Computed values

With the Bethe-Salpeter equation for an X-ray absorption spectrum (on r²SCAN's bands), we obtain for LiBH4 phase III (element: Li) a BSE absorption cross-section at the first Li K-edge peak of 10.22 Mb.

With the Bethe-Salpeter equation for an X-ray absorption spectrum (on r²SCAN's bands), we obtain for rock salt LiH a BSE absorption cross-section at the first Li K-edge peak of 8.030 Mb.

With the Bethe-Salpeter equation for an X-ray absorption spectrum (on r²SCAN's bands), we obtain for LiCaAlF6 in P-31c a BSE absorption cross-section at the first Li K-edge peak of 6.500 Mb.